Computed values

1. Hf0.5Zr0.5O2 (Pca2₁) doped with Ge at 6.25% of the cation sublattice, film orientation (111), +1% biaxial strain, Hf15Zr15Ge2O64 simulation cell, one quasi-random structure: r²SCAN+rVV10 (remark: not checked against measurements) calculated band gap (counting any defect levels) 4.42 eV
2. magnesium- and molybdenum-codoped wurtzite GaN, with 12.5% and 4.17% of cation sites occupied, respectively, fully relaxed, single Ga40Mg6Mo2N48 SQS: HSE06 (remark: this method missed its lab check) calculated band gap (counting any defect levels) 2.10 eV
3. wurtzite GaN doped with 4.17% B on the cation sites, (0001) film, +2% biaxial strain, one Ga46B2N48 SQS, lowest-barrier unconstrained switching path found, 48 f.u.: HSE06 on r²SCAN+rVV10 geometries calculated band gap (at the transition state) 3.00 eV
4. PbTiO3 crystallized in a perovskite lattice, (001) film at +2% biaxial strain, space group Amm2: DD-PBE0 on r²SCAN+rVV10 geometries (remark: not checked against measurements) calculated band gap 3.16 eV
5. ZrO2 (Pca2₁) doped with Ti at 6.25% of the cation sublattice, in-plane lattice fixed to the polar phase's (001) plane at +1% biaxial strain, most stable orientation of this phase, one Zr30Ti2O64 special quasirandom structure: r²SCAN+rVV10 (remark: not checked against measurements) calculated band gap (counting any defect levels) 3.45 eV
6. rutile phase of TiO2, (111) film at 50% of the full misfit strain on RuO2, space group C2/m: DD-PBE0 on r²SCAN+rVV10 geometries (remark: not checked against measurements; its symmetry isn't settled) calculated band gap 3.03 eV
7. Ga0.75Sc0.25N:In (12.5 cat%), layered hexagonal structure with the layers fixed flat, fully relaxed, single Ga30Sc12In6N48 SQS: r²SCAN (remark: the same calculation in HSE06 missed its lab check) calculated band gap (counting any defect levels) 1.74 eV
8. zinc- and molybdenum-codoped wurtzite AlN, with 37.5% and 12.5% of cation sites occupied, respectively, fully relaxed, single Al24Zn18Mo6N48 SQS: PBEsol (remark: the same calculation in HSE06 missed its lab check; only r2SCAN+rVV10 found the lowest electronic state; an electronic state is unsure) calculated band gap (counting any defect levels) 0.00 eV
9. sphalerite-structure AlN:Y (41.7 at.% of cations), fully relaxed, single Al28Y20N48 SQS: HSE06 on r²SCAN+rVV10 geometries (remark: this method missed its lab check) calculated band gap (counting any defect levels) 3.28 eV
10. polar orthorhombic (Pca21) Hf0.5Zr0.5O2 with S on 3.12% of the anion sites, fully relaxed, single Hf16Zr16O62S2 SQS: HSE06 (remark: not checked against measurements) calculated band gap (counting any defect levels) 3.94 eV
11. AlN:Sc (8.33 cat%), layered hexagonal structure with the layers fixed flat, wz (0001) in-plane lattice, ε∥ = +2%, 1 SQS, Al44Sc4N48: r²SCAN+rVV10 (remark: the same calculation in HSE06 missed its lab check) calculated band gap (counting any defect levels) 3.02 eV
12. fluorine-doped TiO2 anatase (4 F in place of oxygen and 1 vacant titanium site in 16 formula units), lowest-energy configuration found, zero stress, space group C2: r²SCAN+rVV10 (remark: not checked against measurements) calculated band gap 2.56 eV
13. NaCl-type Al0.67Sc0.33N with beryllium substituting for 12.5% of the cations and charge-balancing vacancies at 4.17% of the nitrogen positions, fully relaxed, single Al26Sc16Be6N46 SQS: PBEsol (remark: the same calculation in HSE06 missed its lab check) calculated band gap (counting any defect levels) 1.50 eV
14. polar orthorhombic (Pca21) ZrO2 with Gd on 18.8% of the cation sites and compensating vacancies on 4.69% of the O sites, fully relaxed, single Zr26Gd6O61 SQS: HSE06 on r²SCAN+rVV10 geometries (remark: not checked against measurements; the polar phase is strongly distorted; a more distorted form of the stress-free polar phase is lower; 4f levels left out) calculated band gap (counting any defect levels) 5.02 eV
15. wurtzite Al0.75Sc0.25N doped with 8.33% Y on the cation sites, (0001) film, +2% biaxial strain, one Al32Sc12Y4N48 SQS, lowest-barrier unconstrained switching path found, 48 f.u.: HSE06 on r²SCAN+rVV10 geometries calculated band gap (at the transition state) 3.69 eV
16. Sc-doped m-HfO2 (P21/c), 6.25 cat% Sc, with 1.56% compensating O vacancies, in-plane lattice fixed to the polar phase's (111) plane at -3% biaxial strain, most stable orientation of this phase, one Hf30Sc2O63 special quasirandom structure: HSE06 on r²SCAN+rVV10 geometries (remark: not checked against measurements; the monoclinic phase is strongly distorted) calculated band gap (counting any defect levels) 5.42 eV
17. perovskite SrTiO3 with 4 Ca for Sr in 8 formula units, one quasi-random cell, (001) film at +1% biaxial strain, space group Pm: DD-PBE0 on r²SCAN+rVV10 geometries (remark: not checked against measurements; for one orientation of the dopants) calculated band gap 3.69 eV
18. 180° wall with an (100) wall plane in the polar o-phase (Pca2_1) of Hf0.5Zr0.5O2, with the tetragonal pattern kept and the polar layers shifted by half a cell, cations ordered in planes that alternate along c, at -1% biaxial strain across the polar axis: HSE06 on r²SCAN+rVV10 geometries (remark: not checked against measurements) calculated band gap (of a single domain, on the supercell's k-mesh) 5.64 eV, calculated band gap (with the walls, on the supercell's k-mesh) 5.60 eV, ΔE_VBM relative to a single domain 0.02 eV, conduction band offset relative to a single domain -0.02 eV
19. 6.25 cat.% Y + 3.12 cat.% Ti co-doped tetragonal HfO2 (P42/nmc) with compensating O vacancies on 1.56% of O sites, fully relaxed, single Hf29Y2TiO63 SQS: HSE06 (remark: not checked against measurements; the tetragonal cell is distorted, and is tetragonal only on average) calculated band gap (counting any defect levels) 5.48 eV
20. wurtzite AlN doped with 33.3% Sc on the cation sites, (0001)-oriented film at +2% epitaxial strain, biaxial, one Al32Sc16N48 special quasirandom structure, uniform switching through the hexagonal layered (h-BN-type) phase: HSE06 on r²SCAN+rVV10 geometries calculated band gap (at the transition state) 2.54 eV
21. monoclinic (P21/c) Hf0.5Zr0.5O2 with Ca on 3.12% of the cation sites and compensating vacancies on 1.56% of the O sites, clamped to the polar phase's (111) plane at -1% biaxial strain, in its own lowest orientation, one quasi-random Zr16Hf15CaO63 cell: HSE06 on r²SCAN+rVV10 geometries (remark: not checked against measurements; the monoclinic phase is strongly distorted) calculated band gap (counting any defect levels) 5.39 eV
22. P42/nmc-phase HfO2 whose cation sites are 18.8% Er and whose O sites are 4.69% vacant, the vacancies compensating the dopant, fully relaxed, single Hf26Er6O61 SQS: HSE06 (remark: not checked against measurements; the tetragonal cell is distorted, and is tetragonal only on average; nearer to cubic than to tetragonal; 4f levels left out) calculated band gap (counting any defect levels) 5.91 eV
23. wurtzite AlN doped with 4.17% Er on the cation sites, fully relaxed, single Al46Er2N48 SQS: HSE06 on r²SCAN+rVV10 geometries (remark: this method missed its lab check; 4f levels left out) calculated band gap (counting any defect levels) 5.43 eV
24. wurtzite AlN doped with 25% Sc on the cation sites, film orientation (0001), -2% biaxial strain, Al36Sc12N48 simulation cell, one quasi-random structure: HSE06 on r²SCAN+rVV10 geometries (remark: this method missed its lab check) calculated band gap (counting any defect levels) 4.99 eV
25. ZrO2 (Pca2₁) doped with Si at 6.25% of the cation sublattice, in-plane lattice fixed to the polar phase's (111) plane at -1% biaxial strain, most stable orientation of this phase, one Zr30Si2O64 special quasirandom structure: HSE06 on r²SCAN+rVV10 geometries (remark: not checked against measurements) calculated band gap (counting any defect levels) 5.46 eV
26. monoclinic ZrO2 of space group P21/c doped with Nb at a 6.25% cation-site fraction and N at a 3.12% anion-site fraction, fully relaxed, single Zr30Nb2O62N2 SQS: HSE06 (remark: not checked against measurements) calculated band gap (counting any defect levels) 4.52 eV
27. (Al, F) co-doped rutile TiO2 with 1 Al replacing Ti and 1 F replacing O in 8 formula units, lowest-energy configuration found, (101) film coherently strained to IrO2, space group P1: DD-PBE0 on r²SCAN+rVV10 geometries (remark: not checked against measurements; for one orientation of the dopants) calculated band gap 3.47 eV
28. rutile SnO2: HSE06 on r²SCAN+rVV10 geometries calculated band gap 2.91 eV; vs lab value: band gap 3.7 eV (rutile, 0 K)
29. P42/nmc-phase Hf0.5Zr0.5O2 whose cation sites are 6.25% Be and whose O sites are 3.12% vacant, the vacancies compensating the dopant, fully relaxed, single Hf15Zr15Be2O62 SQS: PBEsol (remark: not checked against measurements) calculated band gap (counting any defect levels) 4.07 eV
30. polar orthorhombic (Pca21) HfO2 with Y on 12.5% of the cation sites and compensating vacancies on 3.12% of the O sites, fully relaxed, single Hf28Y4O62 SQS: HSE06 (remark: not checked against measurements) calculated band gap (counting any defect levels) 5.45 eV
31. layered hexagonal (held flat) Al0.75Sc0.25N with Ca on 2.08% of the cation sites and Hf on 2.08% of the cation sites, stress-free, one quasi-random Al34Sc12HfCaN48 cell: HSE06 on r²SCAN+rVV10 geometries (remark: this method missed its lab check) calculated band gap (counting any defect levels) 3.06 eV
32. o-HfO2 (Pca2₁, polar), (001) film at +2% in-plane biaxial strain, single-domain switching, cross-plane oxygen motion through Pbcm: HSE06 on r²SCAN+rVV10 geometries calculated band gap (at the transition state) 5.68 eV